Simulation summary

W on Zn's site with added H near the interface of amorphous Al2O3 on amorphous InGaZn4O7, 0.0 Å into the amorphous Al2O3 from interface 1
functional: HSE06 hybrid DFT
remark: one site in one model; shallow levels aren't counted; the passivant doesn't stay bonded at the defect; its depth differs with its charge
stable charge with the Fermi level at the VBM of amorphous InGaZn4O7: 5 e
stable charge with the Fermi level at the CBM of amorphous InGaZn4O7: 3 e

W_Hf near the a-HfO$_2$/a-InGaZn$_4$O$_7$ interface, 5-coordinated site (all O) in amorphous HfO$_2$, 0.6 Å away from interface 1
functional: HISS
remark: one site in one model; shallow levels aren't counted
stable charge with the Fermi level at the VBM of amorphous InGaZn4O7: 2 e
stable charge with the Fermi level at the CBM of amorphous InGaZn4O7: 1 e